Calculated properties

## RbTaO₃ with the ilmenite structure, stress-free
r²SCAN+rVV10 results
remark: not checked against measurements; the ilmenite-type cell's phonons weren't tested
E_rel (perovskite reference): 56.5 meV per formula unit

## 4H hexagonal SmAlO3, stress-free
DFT (LDA) results
remark: not checked against measurements; the 4H hexagonal cell's phonons weren't tested
E_rel (perovskite reference): 566.0 meV per formula unit

## 4H hexagonal AgNbO3, stress-free
r²SCAN+rVV10 results
remark: not checked against measurements; the 4H hexagonal cell's phonons weren't tested
E_rel (perovskite reference): 509.7 meV per formula unit

## CaSnO₃ with the ilmenite structure, stress-free
DFT (LDA) results
remark: not checked against measurements; the ilmenite-type cell's phonons weren't tested
E_rel (perovskite reference): 63.8 meV per formula unit

## SrZrO₃ with the ilmenite structure, stress-free
r²SCAN+rVV10 results
remark: not checked against measurements; the ilmenite-type cell's phonons weren't tested
E_rel (perovskite reference): 401.4 meV per formula unit

## ilmenite-type LaGaO3, stress-free
r²SCAN+rVV10 results
remark: not checked against measurements; the ilmenite-type cell is probably only metastable; the ilmenite-type cell's phonons weren't tested
E_rel (perovskite reference): 1197.1 meV per formula unit

## ilmenite-type PrAlO3, stress-free
r²SCAN+rVV10 results
remark: not checked against measurements; the ilmenite-type cell's phonons weren't tested
E_rel (perovskite reference): 1621.5 meV per formula unit

## LaInO₃ with the ilmenite structure, stress-free
HSE06 on r²SCAN+rVV10 geometries results
remark: not checked against measurements; the ilmenite-type cell's phonons weren't tested
E_rel (perovskite reference): 479.0 meV per formula unit

## ilmenite-type BaCeO3, stress-free
DFT (LDA) results
remark: not checked against measurements; the ilmenite-type cell's phonons weren't tested
E_rel (perovskite reference): 339.1 meV per formula unit

## defect pyrochlore BaZrO₃, stress-free
HSE06 on r²SCAN+rVV10 geometries results
remark: not checked against measurements; the defect-pyrochlore cell's phonons weren't tested
E_rel (perovskite reference): 1423.4 meV per formula unit

## defect pyrochlore NaNbO₃, stress-free
DFT (LDA) results
remark: not checked against measurements; the defect-pyrochlore cell is probably only metastable; the defect-pyrochlore cell's phonons weren't tested
E_rel (perovskite reference): 641.9 meV per formula unit

## defect pyrochlore PbHfO₃, stress-free
r²SCAN+rVV10 results
remark: not checked against measurements; the defect-pyrochlore cell's phonons weren't tested
E_rel (perovskite reference): 661.9 meV per formula unit